Calculated properties

[r2SCAN+rVV10] α-cristobalite SiO2 cut along the (101) plane and hydroxylated to 4.9 Q³ Si–OH groups per nm², etch step (*O)SiF3 + ClF3(g) → *OClF2 + SiF4(g) (ClF3 breaking the last Si-O back bond; once the site has reacted with 2 HF), periodic slab with a lateral area of 1.63 nm² (remark: this method missed its lab check on barriers; a higher saddle may lie on the way; a lower path may exist; the saddle covers only a later part of the step): activation barrier (from the adsorbed state) = 0.69 eV, transition-state energy (relative to the separated reactants) = 0.13 eV, overall barrier (largest rise from any state to a later one, desorption included) = 0.69 eV
[HSE06-D3(BJ)//r2SCAN+rVV10] (2×1) Ge(100) with one iodine atom chemisorbed on each atom of the surface dimers, etch step (*Ge)2(*GeI)GeI + HI(g) → (*Ge)2GeI2 + *GeHI (HI breaking the Ge-Ge dimer bond), periodic slab with a lateral area of 1.28 nm² (remark: r2SCAN+rVV10 missed its lab check on barriers): activation barrier (from the adsorbed state) = 2.32 eV, transition-state energy (relative to the separated reactants) = 2.03 eV, reverse barrier = 1.21 eV, overall barrier (largest rise from any state to a later one) = 2.32 eV
[RPBE//r2SCAN+rVV10] Si(001)-(2×1):H surface, apart from the reacting sites, reaction SiH2I2(g) → SiH2I* + I* (dissociative adsorption) at neighbouring atoms of two dimers in one row (bare Si and bare Si), 2.36 nm² slab cell (remark: r2SCAN+rVV10 missed its lab check on barriers; a barrierless path may exist): activation barrier (from the adsorbed state) = 0.08 eV, transition-state energy (relative to the separated reactants) = 0.22 eV, reverse barrier = 2.10 eV, overall barrier (largest rise from any state to a later one) = 0.22 eV